PET-MAD-S 1.6+D3(BJ) (machine-learned potential) gives BaPBiO$_6$ in P312, #149 a G$_{VRH}$ of 41.73 GPa, an E$_{VRH}$ of 110.4 GPa, a C11 of 212.0 GPa, a C12 of 108.9 GPa, a C13 of 56.24 GPa and a C33 of 125.4 GPa.

HSE12s gives GeSi$_3$C$_3$Sn in Cm, #8 a calculated lowest direct band-gap energy E$_{dir}$ of 0.664 eV.

GLLB-SC gives SiC in P3m1, #156 a calculated E$_{gap}$ of 3.03 eV. Measurements on SiC (hexagonal, P63mc) find a band gap of 2.86 eV (single crystal).

SevenNet-0 (machine-learned potential) predicts that PdSbAs in Pmn2$_1$, #31 (remark: doubtful: it relaxed to a cell whose proportions differ from the given one's by over 8%) has a lowest zone-center optical phonon frequency (negative if imaginary) of 32.09 cm^-1.